Computed values

At the r²SCAN+U level, NiP2TeO8 [P-1] shows a mean spins with what they induce (Ni) of 2 μB. At the r2SCAN level, BiScRuO$_{6}$ [P$\bar{3}$1c] shows a mean spins with what they induce (Ru) of 2.14 μB. According to r2SCAN, Mg$_{4}$MnS$_{5}$ [C2/m] has a mean spins with what they induce (Mn) of 5 μB. According to r²SCAN+U, Ho2Cu(SO4)2(TeO3)2 [P-1] has a mean spins with what they induce (Cu) of 1 μB. At the r2SCAN level, GdScO$_{3}$ [Imma] shows a mean spins with what they induce (Gd) of 7 μB. At the r2SCAN level, Ti$_{3}$Ni [Pm$\bar{3}$n] shows a mean spins with what they induce (Ti) of 0.41 μB. According to r²SCAN+rVV10, C$_{18}$H$_{28}$MnN$_{6}$O$_{2}$S$_{2}$ [P$\bar{1}$] has a mean spins with what they induce (Mn) of 5 μB. According to r²SCAN+U+rVV10, RbMnVI6 [C2] has a mean spins with what they induce (Mn) of 5 μB and a mean spins with what they induce (V) of 2 μB. According to r2SCAN, Li$_{3}$Sr$_{2}$IrO$_{6}$ [P$\bar{1}$] has a mean spins with what they induce (Ir) of 2 μB.